{"formula": "In-Zn-O in the amorphous phase (In:Zn at. ratio 1:2)", "case": "O atom (bonded to 2 In and 2 Zn; 3.70 Å from the defect) at an O vacancy (charge 0; the missing O was bonded to 1 In and 3 Zn; nearest metals In at 1.9 Å, Zn at 2.0 Å, Zn at 2.5 Å, Zn at 2.6 Å and Zn at 3.3 Å)", "xc": "HSE06 on r²SCAN geometries", "remark": "such values missed their lab check; a learned potential made the glass; the structure isn't a minimum in HSE06; includes a lasting rearrangement of the glass", "nuclear quadrupole coupling constant C_Q of ¹⁷O [MHz]": 2.94}
{"formula": "2H-WSe2", "case": "v(Se)–v(Se) center, 2H polytype, at the measured lattice, charge 0, atom: Se with 3 W at 2.51 to 2.56 Å, 3.2 Å from the defect", "xc": "HSE06 ΔSCF on r²SCAN geometries", "remark": "such values missed their lab check, which had only other elements", "change in selenium 3d binding energy from its perfect-crystal value [eV]": 0.08}
{"formula": "bare RuAl(110) surface", "case": "O atom (bonded to C, and to Ru of the surface; O-C 1.24 Å, O-surface Ru 2.17 Å; one of 3 alike) of intact adsorbed W(CO)6, 1.00 nm⁻² coverage", "xc": "RPBE ΔSCF on r²SCAN+rVV10 geometries", "remark": "its lab check passed, but had no case like this; at best metastable, as a reacted form is lower", "O 1s binding energy (referenced to the Fermi level, calibrated to one measured line) [eV]": 530.93}
{"formula": "the reaction PH3* → PH2* + H* on Rh(211)", "xc": "harmonic transition-state theory on RPBE//rev-vdW-DF2", "remark": "the saddle is mainly another motion than the bond's breaking", "log10(k_1/s⁻¹), forward step, T = 200 °C": 9.1, "log10(k_1/s⁻¹), forward step, T = 300 °C": 9.6, "log10(k_1/s⁻¹), forward step, T = 400 °C": 10.0, "log10 k_b (s⁻¹ per site, unit coverages) at 300 °C": 1.9, "log10 of the reaction probability per gas-surface collision at 300 °C": 0.0}
{"formula": "free pair of neutral indium and antimony atoms", "case": "lowest electronic state found, relative to the separated-atom limit", "xc": "scalar-relativistic LDA", "remark": "not checked against measurements", "pair potential V(r) at r = 2.4 Å [eV]": -1.886, "pair potential V(r) at r = 2.6 Å [eV]": -2.229}
{"formula": "dissociative electron ionisation of an isolated PdI molecule (products: Pd, I⁺, 2 e⁻)", "xc": "B2GP-PLYP-D3(BJ)//ωB97X-D3(BJ)", "remark": "not checked against measurements; includes a large, rough spin-orbit shift", "minimum energy thermochemically required for the reaction at 0 K [eV]": 12.25}
{"formula": "wurtzite AlN", "sg": "P6_3mc", "case": "C(N), μ_i = μ_i(pure element) for every species", "xc": "r²SCAN with HSE06 band edges", "remark": "not checked against measurements", "defect formation energy at mid-gap [eV]": 4.16, "defect charge state q (E_F at midgap) [e]": -1}
{"formula": "amorphous InGaZnO4 of low density (5.24 g/cm³)", "case": "Ga atom (bonded to 4 O at 1.85 to 1.91 Å), defect-free, quenched sample 5", "xc": "HSE06 on r²SCAN geometries", "remark": "such values missed their lab check; a learned potential made the glass", "⁷¹Ga QCC (C_Q) [MHz]": 13.4}
{"formula": "Ga-Zn-O in the amorphous phase (Ga:Zn at. ratio 1:5)", "case": "Zn atom (bonded to 4 O; 3.57 Å from the defect) at an O vacancy holding one H (charge +1; as H on metal; the missing O was bonded to 4 Zn; nearest metals Zn at 1.7 Å, Zn at 2.1 Å, Zn at 2.8 Å, Zn at 3.2 Å and Zn at 3.6 Å)", "xc": "HSE06 on r²SCAN geometries", "remark": "such values missed their lab check; a learned potential made the glass; includes a lasting rearrangement of the glass; the sign means little, as η is near 1", "C_Q (e²qQ/h) of ⁶⁷Zn [MHz]": -35.7}
{"formula": "amorphous In-Ga-Zn oxide (In:Ga:Zn = 4:2:3)", "case": "O atom (bonded to 2 In and 1 Ga; 3.13 Å from the defect) at an O vacancy (charge 0; the missing O was bonded to 1 In, 1 Ga and 1 Zn; nearest metals Ga at 1.5 Å, Zn at 1.6 Å, In at 2.1 Å, In at 3.2 Å and In at 3.4 Å)", "xc": "HSE06 on r²SCAN geometries", "remark": "such values missed their lab check; a learned potential made the glass", "nuclear quadrupole coupling constant C_Q of ¹⁷O [MHz]": 5.00}
{"formula": "gaseous GaI", "case": "name: gallium monoiodide", "xc": "binary-encounter-Bethe (BEB) theory on Hartree-Fock orbitals with an ωB97M-V threshold", "remark": "not checked against measurements", "σ_max (total electron-impact ionization) [Å²]": 9.06, "electron energy at the ionization cross section maximum [eV]": 53}
{"formula": "Ag substituting for Ru in amorphous Ru50Ta50", "case": "mean across local environments, one per site", "xc": "DFT (r2SCAN)", "remark": "a learned potential made the glass", "electrons lost by Ag according to Bader charge analysis [e]": -0.64, "Bader volume of Ag [Å³]": 16.3, "Ag magnetic moment [μB]": 0.0, "separation of the silver atom from its closest neighbor [Å]": 2.63}
{"formula": "the aqueous cleavage of the Si-N bond of SiF2-NH in the ring SiF2NH(SiH2NH)2 (a cluster model of silicon nitride) by water", "case": "3 further explicit waters, in pure water, associative path", "xc": "ωB97M-V/SMD//B3LYP-D4", "remark": "this method missed its lab check", "third-intermediate (adduct) electronic energy relative to the reactants at infinite separation [kJ mol⁻¹]": -59.2, "electronic energy change from the isolated reactants to the fourth TS (cleavage of the silicon–nitrogen bond) [kJ mol⁻¹]": -51.8, "E_el(product complex) − E_el(separated reactants) [kJ mol⁻¹]": -110.4}
{"formula": "amorphous SiO2 slab with an areal density of 4.1 OH per nm²", "case": "etch step (*O)SiF3 + HCl(g) → *OH + SiClF3(g) (HCl breaking the last Si-O back bond; once the site has reacted with 2 HF), 1.45 nm² cell, Si site starting with 1.56, 1.57 and 1.57 Å bonds to F and one 1.60 Å bond to O", "xc": "r²SCAN+rVV10", "remark": "one patch of a glass that a learned potential made; one site of one small amorphous model; the surface is metastable, as it has a lower form", "atomic charge of the reacting Si atom at the transition state from Bader analysis [e]": 3.35, "atomic charge of the reacting O atom at the transition state from Bader analysis [e]": -1.57, "atomic charge of the reacting Cl atom at the transition state from Bader analysis [e]": -0.67, "atomic charge of the reacting H atom at the transition state from Bader analysis [e]": 0.62}
{"formula": "gas-phase dissociative electron attachment e⁻ + SiCl2(NEt2) → SiCl2 + NEt2⁻", "xc": "B2GP-PLYP-D3(BJ)//ωB97X-D3(BJ)", "remark": "not checked against measurements", "minimum energy thermochemically required for the reaction at 0 K [eV]": 1.66}
{"formula": "nitrided SiO2/4H-SiC(11-20)", "case": "Si atom (bonded to 1 N at 1.89 Å and 2 C at 2.05 to 2.08 Å; 0.0 Å from the defect's centre; 0.4 Å into the 4H-SiC from the interface) at a Si dangling bond (backed by two C and one N) (charge -1; 0.4 Å into the 4H-SiC from the interface) in a stack", "xc": "PBEsol ΔSCF on HSE06 geometries", "remark": "atoms' shifts narrowly missed their lab check; one small model of the interface; the frozen core made Si's shifts 12% too large in test molecules", "Si 2p XPS chemical shift from the mean binding energy in the defect-free 4H-SiC interior [eV]": -1.42, "Si 2p core-level shift in the initial-state approximation, relative to the average for atoms inside the 4H-SiC in the absence of the defect [eV]": -1.49, "core-hole relaxation contribution to the Si 2p chemical shift vs. the defect-free 4H-SiC interior average [eV]": 0.07}